Simulation summary

- InGaZnO4 (amorphous), O atom (bonded to 1 In and 2 Zn; 3.42 Å from the defect) at an O vacancy (charge 0; the missing O was bonded to 1 In, 1 Ga and 2 Zn; nearest metals Ga at 1.5 Å, Zn at 1.7 Å, In at 2.3 Å, Zn at 2.6 Å and Zn at 3.3 Å): DFT-r2SCAN (remark: such values missed their lab check; a learned potential made the glass) ¹⁷O QCC (C_Q) 5.75 MHz, electric field gradient asymmetry parameter 0.75
- amorphous In-Ga-Zn oxide (In:Ga:Zn = 4:2:3), O atom (bonded to 1 In and 2 Ga; 2.56 Å from the defect) at an O vacancy holding one H (charge -1; as H on metal; the missing O was bonded to 3 In; nearest metals In at 1.7 Å, In at 2.1 Å, In at 2.3 Å, Ga at 3.0 Å and Zn at 3.1 Å): DFT-r2SCAN (remark: such values missed their lab check; a learned potential made the glass; it may ionize in a larger cell; metals trap two of the electrons, and in HSE06 such forms are almost never as stable as charge +1) ¹⁷O QCC (C_Q) 4.60 MHz, electric field gradient asymmetry parameter 0.42
- a-InGaZnO (In:Ga:Zn = 4:1:1), O atom (of a hydroxyl; neighbours In at 2.17 Å (which has 5 O), In at 2.24 Å (6 O), In at 2.33 Å (6 O); H at 0.977 Å; 0.98 Å from the defect) at interstitial H (charge +1; as a hydroxyl; nearest metals In at 2.5 Å, In at 2.6 Å, In at 2.8 Å, Ga at 3.1 Å and In at 3.1 Å): LAK on r2SCAN geometries (remark: such values missed their lab check; a learned potential made the glass) ¹⁷O QCC (C_Q) -6.32 MHz, electric field gradient asymmetry parameter 0.39
- a-InGaZnO (In:Ga:Zn = 3:1:2), O atom (bonded to 3 In at 2.04 to 2.36 Å), melt-quench model no. 2, without defects: r2SCAN with semicore states (remark: such values missed their lab check; a learned potential made the glass) ¹⁷O QCC (C_Q) 5.12 MHz